Simulation summary

When Ir2TiAl (P4/mmm) is calculated with r2SCAN meta-GGA, the Ir–Al nearest-neighbor distance is 2.60 angstrom and the Ir–Ti nearest-neighbor distance is 2.70 angstrom.
We ran r2SCAN meta-GGA on LiCdSbF6 (P312) and found that its Li–F nearest-neighbor distance is 2.06 angstrom, its Cd–F nearest-neighbor distance is 2.22 angstrom and its Sb–F nearest-neighbor distance is 2.22 angstrom.